Calculated properties

InGaZnO4 in the amorphous phase, H atom (neighbours In at 1.78 Å (which has 4 O), In at 2.06 Å (5 O); nearest O at 2.45 and 2.71 Å) at an O vacancy holding two H (charge +2; as one H on metal and a hydroxyl; the missing O was bonded to 3 In; nearest metals In at 2.0 Å, In at 2.1 Å, In at 2.3 Å, Zn at 3.1 Å and In at 3.2 Å) by HSE06 on r2SCAN geometries (remark: such values missed their lab check, which had only other elements; a learned potential made the glass) → quadrupole coupling C_Q of ²H 0.062 MHz, field-gradient asymmetry η 0.20